Computed values

We ran HSE06 hybrid DFT on a sulfur-on-oxygen substitution (SO) in Ca4NiO6 in R-3c (substituted fraction x = 1/24) and found that its lattice constant a is 9.214 Å, its lattice constant c is 11.21 Å, its mean distance from the doped site to its nearest neighbour is 2.201 Å and its change in volume per atom is 3.173 %.

We ran DFT (PBEsol) on the (11-20) surface of MgCd3Se3Te in P3m1 (slab thickness = 8.7 Å) and found that its electron affinity is 4.05 eV.

We ran PBEsol+D3(BJ) on the (010) surface of K2HgTe2 in C2/m (14.1 Å film) and found that its electron affinity is 3.11 eV.

We ran r2SCAN+SOC on a neutral vacancy on the lanthanum sublattice (VLa) (next to 4 As and 2 Se) in La4As3Se in P2/c (32-atom simulation cell) and found that its density of states within about 0.4 eV of the Fermi level is 0.164 states/eV per atom.

When a chlorine-on-oxygen substitution (ClO) (site 3 of 3) in BaI2O6 in C2/c (substituted fraction x = 1/24) is calculated with DFT (PBEsol) (remark: doubtful), the substitution energy is 1.98 eV.

When the (10-11) surface of La3Y2 in R-3m (9.3 Å film) is calculated with r2SCAN+SOC, the work function is 3.07 eV.

When V substituting for Nb in Cs5Nb2S4Cl9 in Immm (1 in 4) is calculated with MACE-MPA-0 (machine-learned potential), the substitution energy is 1.34 eV.

When the (010) surface of Co3PdNi in Cmcm (slab thickness = 11.2 Å) is calculated with DFT (PBEsol), the net magnetic moment is 1.23 μB per atom.

We ran HSE06 hybrid DFT on Sr7CaRu4Ga4 in R3m and found that its volume is 32.5 Å³ per atom.

We ran HSEsol on the (110) surface of chalcopyrite-ordered InGaAs2 (slab thickness = 10.4 Å) and found that its ionization potential is 5.32 eV.

We ran DFT (PBEsol) on an indium-on-copper substitution (InCu) in 3R β-CuCNS (substituted fraction x = 1/8) and found that its substitution energy is 0.97 eV.

We ran DFT (PBEsol) on MnFe2Co3 in P4/mmm and found that its volume is 11.1 Å³ per atom.

We ran r2SCAN+rVV10 on the (11-20) surface of LiNbO3-type LiReO3 (slab thickness = 10.1 Å) and found that its density of states within about 0.2 eV of the Fermi level is 0.406 states/eV per atom.

We ran PET-MAD-S 1.6+D3(BJ) (machine-learned potential) on a hafnium-on-titanium substitution (HfTi) in TiS3 in P21/m (substituted fraction x = 1/8) and found that its substitution energy is -0.89 eV.

We ran r2SCAN+D3(BJ) on the (010) surface of Sr5CaO6 in C2/m (slab thickness = 10.8 Å) and found that its surface energy is 1.44 J/m².

We ran r2SCAN meta-GGA on a neutral magnesium-on-selenium antisite defect (MgSe) (next to 1 Mg and 3 Zn) in Mg3Zn3S4Se2 in Cm (36-atom cell, chemical potentials of the pure elements) and found that its formation energy is 4.63 eV.

When the (11-20) surface of KClF2 in R-3m (slab thickness = 8.6 Å) is calculated with DFT (PBEsol), the electron affinity is 3.27 eV.

When the (100) surface of MnCoNi2 in I4/mmm (slab thickness = 3.5 Å) is calculated with DFT (PBEsol), the net magnetic moment is 1.77 μB per atom.

When a neutral vacancy on the magnesium sublattice (VMg) (next to 2 Bi and 10 Mg) in Mg14MnBi in P-6m2 (32-atom simulation cell) is calculated with r2SCAN meta-GGA, the mean outward shift of the defect site's first shell of neighbours is -0.030 Å and the largest shift of a host atom is 0.083 Å.

We ran r2SCAN meta-GGA on the (010) surface of GeS2 in Fdd2 (15.0 Å film) and found that its electron affinity is 4.49 eV.

When TaNbCrRu in P4mm is calculated with r2SCAN meta-GGA, the volume is 15.2 Å³ per atom.

When Li4NpO5 in I4/m is calculated with r2SCAN meta-GGA, the elastic constant C44 is 68.37 GPa, the largest spin moment on one atom is 0.961 μB, the Poisson's ratio (Hill average) is 0.232, the longitudinal speed of sound in a polycrystal is 5.382 km/s, the transverse speed of sound in a polycrystal is 3.181 km/s and the elastic Debye temperature is 490.7 K.

When a neutral vacancy on the antimony sublattice (VSb) (4-fold site) in Ba2Pd4GaSb3 in P-4m2 (30-atom simulation cell) is calculated with DFT (PBEsol), the density of states within about 0.4 eV of the Fermi level is 0.579 states/eV per atom.

When a cobalt-on-iridium substitution (CoIr) in MnIrPtGa in I-4m2 (substituted fraction x = 1/8) is calculated with PBEsol+DMFT, the largest lasting moment of a d shell in the paramagnet is 3.613 μB and the largest instantaneous moment of a d shell is 3.769 μB.